RPBE + a wind-force scattering model predicts that the vacancy-mediated Si self-diffusion jump in VSi2 (P6_222) (jump distance 2.65 Å, fractional displacement (0.33, -0.35, 0)) (remark: the same calculation in r2SCAN missed its lab check; the calculated sign isn't robust; its sign is often wrong in transition metals) has an electron-wind coefficient K = Z*_wind ρ for current along the jump (negative for a push along the electron flow) of -28 μΩ-cm.
r2SCAN + a wind-force scattering model gives the vacancy-mediated Pd self-diffusion jump in Pd2Si (P-62m) (initial site 3f (Pd), final site 3g (Pd), separation 2.82 Å, jump vector (-0.34, 0, 0.5) in units of the lattice vectors) (remark: this method missed its lab check; the crystal distorts easily, so it may depend on the cell; its sign is often wrong in transition metals) an electron-wind coefficient K = Z*_wind ρ for current along the jump (negative for a push along the electron flow) of -198 μΩ-cm, a K (= ρ·Z_wind, j ∥ c, negative along the electron flow) of -133 μΩ-cm and an electromigration wind-force coefficient K, Z*_wind·ρ, current ⊥ c (negative when the force is along the electron flow) of -239 μΩ-cm.
RPBE + a wind-force scattering model gives the vacancy-mediated Al self-diffusion jump in Os2Al3 (I4/mmm) (Al(2a) → Al(4e) jump, d = 2.78 Å, fractional displacement (0, 0, 0.2)) (remark: the same calculation in r2SCAN missed its lab check; its sign is often wrong in transition metals) an electron-wind coefficient K = Z*_wind ρ for current along the jump (negative for a push along the electron flow) of -113 μΩ-cm.
RPBE + a wind-force scattering model predicts that the vacancy-mediated Mo self-diffusion jump in Mo3Al (Pm-3n) (jump distance 3.03 Å, fractional displacement (-0.25, 0.5, -0.25)) (remark: the same calculation in r2SCAN missed its lab check; its sign is often wrong in transition metals) has an electron-wind coefficient K = Z*_wind ρ for current along the jump (negative for a push along the electron flow) of -199 μΩ-cm.
LAK + a wind-force scattering model gives the migration of a substitutional Ti impurity atom into a neighboring V_Ru in Ru (P6_3/mmc) (jump distance 2.64 Å, fractional displacement (0.33, 0.67, 0.5)) (remark: the same calculation in r2SCAN missed its lab check; its sign is often wrong in transition metals) an electron-wind coefficient K = Z*_wind ρ for current along the jump (negative for a push along the electron flow) of 92 μΩ-cm.
RPBE + a wind-force scattering model predicts that the vacancy-mediated Al self-diffusion jump in Al3Ni (Pnma) (Al(8d) → equivalent site, jump distance 2.72 Å, fractional jump vector (-0.34, 0.11, 0.27)) (remark: the same calculation in r2SCAN missed its lab check; its sign is often wrong in transition metals) has an electron-wind coefficient K = Z*_wind ρ for current along the jump (negative for a push along the electron flow) of -114 μΩ-cm.
PBEsol + a wind-force scattering model predicts that the vacancy-mediated Si self-diffusion jump in PtSi (Pnma) (jump distance 2.86 Å, fractional displacement (-0.36, -0.5, -0.17)) (remark: the same calculation in r2SCAN missed its lab check; the crystal distorts easily, so it may depend on the cell; its sign is often wrong in transition metals) has an electron-wind coefficient K = Z*_wind ρ for current along the jump (negative for a push along the electron flow) of -65 μΩ-cm, an electromigration wind-force coefficient K, Z*_wind × ρ, with j ∥ a (negative = force in the direction of electron flow) of -39 μΩ-cm and a wind effective valence–resistivity product K for current parallel to b (negative for momentum transfer that pushes the atom along the electron flow) of -103 μΩ-cm.
LAK + a wind-force scattering model gives the vacancy-mediated Ti self-diffusion jump in Al2Ti (Cmmm) (migration vector (0, 0, 1) in lattice coordinates, length 3.99 Å, a < b setting) (remark: the same calculation in r2SCAN missed its lab check; its sign is often wrong in transition metals) an electron-wind coefficient K = Z*_wind ρ for current along the jump (negative for a push along the electron flow) of -77 μΩ-cm.
r2SCAN + a wind-force scattering model gives the vacancy-mediated Si self-diffusion jump in HfSi2 (Cmcm) (2.39 Å hop between symmetry-equivalent Si sites (Wyckoff 4c, shortest bond Si–Si 2.39 Å), jump vector (0, -0.11, -0.5) in fractional coordinates) (remark: this method missed its lab check; the calculated sign isn't robust; its sign is often wrong in transition metals) an electron-wind coefficient K = Z*_wind ρ for current along the jump (negative for a push along the electron flow) of -17 μΩ-cm, a wind effective valence–resistivity product K for current parallel to b (negative for momentum transfer that pushes the atom along the electron flow) of -22 μΩ-cm and a K (= ρ·Z_wind, j ∥ c, negative along the electron flow) of -14 μΩ-cm.
RPBE + a wind-force scattering model predicts that the vacancy-mediated Ni self-diffusion jump in Ni2Al3 (P-3m1) (jump distance 4.01 Å, fractional displacement (1, 1, 0)) (remark: the same calculation in r2SCAN missed its lab check; its sign is often wrong in transition metals; the jump passes through an intermediate minimum) has an electron-wind coefficient K = Z*_wind ρ for current along the jump (negative for a push along the electron flow) of -326 μΩ-cm.
RPBE + a wind-force scattering model predicts that the migration of a substitutional Ir impurity atom into a neighboring V_Rh in Rh (Fm-3m) (jump distance 2.69 Å, fractional displacement (0, 0.5, 0.5)) (remark: the same calculation in r2SCAN missed its lab check; the calculated sign isn't robust; its sign is often wrong in transition metals) has an electron-wind coefficient K = Z*_wind ρ for current along the jump (negative for a push along the electron flow) of 7 μΩ-cm.
PBEsol + a wind-force scattering model predicts that the vacancy-mediated Rh self-diffusion jump in Rh2Si (Pnma) (jump distance 2.77 Å, (Δx, Δy, Δz) = (0.32, -0.5, 0.13) fractional, start: Rh on 4c, d_NN(Rh-Si) = 2.47 Å, end: Rh on 4c, d_NN(Rh-Si) = 2.39 Å) (remark: the same calculation in r2SCAN missed its lab check; its sign is often wrong in transition metals) has an electron-wind coefficient K = Z*_wind ρ for current along the jump (negative for a push along the electron flow) of -246 μΩ-cm.
RPBE + a wind-force scattering model gives the vacancy-mediated Al self-diffusion jump in Al5Mo (R-3c) (2.79 Å hop from the Al 18e site to a symmetry-equivalent site, Δr = (-0.66, -0.34, 0) in fractional coordinates) (remark: the same calculation in r2SCAN missed its lab check; its sign is often wrong in transition metals) an electron-wind coefficient K = Z*_wind ρ for current along the jump (negative for a push along the electron flow) of -30 μΩ-cm.
LAK + a wind-force scattering model gives the jump of one solute Ru atom into a neighboring Ta vacancy in Ta (Im-3m) (2.86 Å jump with fractional vector 0.5, 0.5, 0.5) (remark: the same calculation in r2SCAN missed its lab check; its sign is often wrong in transition metals) an electron-wind coefficient K = Z*_wind ρ for current along the jump (negative for a push along the electron flow) of 65 μΩ-cm.
PBEsol + a wind-force scattering model predicts that the jump of one host Al atom into a neighboring Al vacancy in ZrAl (Cmcm) (4.27 Å jump with fractional vector 0, 0, 1) (remark: the same calculation in r2SCAN missed its lab check; not relaxed in its magnetic state; another atom leaves its site on the way; the calculated sign isn't robust; its sign is often wrong in transition metals) has an electron-wind coefficient K = Z*_wind ρ for current along the jump (negative for a push along the electron flow) of -16 μΩ-cm.
RPBE + a wind-force scattering model predicts that the vacancy-mediated Si self-diffusion jump in CoSi2 (Fm-3m) (jump distance 2.66 Å, fractional displacement (0, 0, 0.5)) (remark: the same calculation in r2SCAN missed its lab check; may depend on the cell's size; its sign is often wrong in transition metals) has an electron-wind coefficient K = Z*_wind ρ for current along the jump (negative for a push along the electron flow) of 308 μΩ-cm.